First-principles data

Q: What does mBEEF give for the point defect Nb_Zr (next to 6 Se) in S2Se4TiZr2 (P3m1) (site fraction 1/8) (remark: doubtful: it includes the strain energy of another functional's geometry)?
A: The ΔE_sub is 2.2 eV.

Task: estimate the r2SCAN+rVV10 result for the point defect Li_Mg in MgRhRuZr (P4mm) (site fraction 1/8) (remark: doubtful: it includes the strain energy of another functional's geometry).
Answer: ΔE_sub 1.1 eV

Q: What does r2SCAN+SOC give for the point defect Bi_As in AsCu3Te4 (I-42m) (site fraction 1/4) (remark: doubtful: it includes the strain energy of another functional's geometry)?
A: The ΔE_sub is 0.0 eV.

Q: What does HSE06 give for the point defect In_Al in a sheet of AlAsSSi (site fraction 1/12)?
A: The ΔE_sub is 0.8 eV.

Task: estimate the MACE-MPA-0 (machine-learned potential) result for the point defect Co_Ni in In14Ni3Pd3 (R3m) (site fraction 1/6).
Answer: ΔE_sub 0.5 eV

Q: What does PBEsol+D3 give for the point defect Ge_Ga in Al2GaInO6 (R3m) (site fraction 1/4) (remark: doubtful: it includes the strain energy of another functional's geometry)?
A: The ΔE_sub is 2.3 eV.

Task: estimate the PET-MAD-S 1.6 (machine-learned potential) result for the point defect Au_Hg (site 2 of 2) in BeHg3Te4 (Amm2) (site fraction 1/12).
Answer: ΔE_sub 0.5 eV

Q: What does SOGGA give for the point defect In_Ga (site 1 of 3) in Au3Ga4La2Zn (P-4m2) (site fraction 1/16) (remark: doubtful: it includes the strain energy of another functional's geometry)?
A: The ΔE_sub is 0.4 eV.

Q: What does PBEsol+D3 give for Se substituting for Te in Ag2SnSTe2 (Cm) (1 in 12) (remark: doubtful: it includes the strain energy of another functional's geometry)?
A: The ΔE_sub is -0.3 eV.

Q: What does HSE06 give for Li substituting for Cd in CdSnAsSb (R3m) (1 in 7)?
A: The ΔE_sub is 0.2 eV.

Q: What does PBEsol give for the point defect Si_C (next to 3 Ni and 6 Ti) in CNiTi (P-62m) (site fraction 1/9)?
A: The ΔE_sub is 0.3 eV.

Task: estimate the r2SCAN result for the point defect Sb_W in BaO4W (C2/c) (site fraction 1/4) (remark: doubtful).
Answer: ΔE_sub 6.7 eV